optPBE-vdW run on CrAu₈Ag₂(001) surface [P1̄], 22.7 Å slab (remark: not the ground state) finished: magnetic moment = 0.36 μ_B/atom
PBEsol run on Rh2AsBi [P21/c], neutral Bi vacancy, 32-atom cell finished: average DOS within approximately ±0.4 eV of the Fermi level = 0.545 states/eV per atom
PBEsol run on GdHg [Pm3̄m] finished: average DOS within approximately ±0.2 eV of the Fermi level = 1.264 states/eV per atom, mean Fermi speed = 2.874 10⁵ m/s, spin polarization near the Fermi level = 23.17 %, maximum atom-resolved spin moment = 7.223 μ_B
HSE06 run on TiCrN₂ [P3̄m1] (remark: not the ground state) finished: average DOS within approximately ±0.4 eV of the Fermi level = 0.184 states/eV per atom, spin polarization near the Fermi level = -19.87 %, maximum atom-resolved spin moment = 2.662 μ_B